Simulation summary

PBEsol predicts that Cd3Zn3SeTe5 (P2/m) (under 1.5 GPa) has a cell volume per atom of 23 Å³ per atom.
PBEsol gives Zr2S (P6_3/mmc) (under 2.5 GPa) a cell volume per atom of 19 Å³ per atom.